Computed values

compound, case, theory, remark, "saturated surface coverage, with filling stopped when sites run out or the energy gain per further molecule is more than 0.6 eV below that of the first [molecules per nm²]"
a-SiO2 (4.1 OH/nm²), "inhibitor layer of (dimethylamino)dimethyl(octyl)silane (bound by SiMe2(nOct)(NMe2) + H* → SiC10H23* + C2H7N), 1.45 nm² cell", r²SCAN+rVV10, this method missed its lab check on layers' densities and losses; one patch of a glass that a learned potential made; the slab has a lower form, 2.8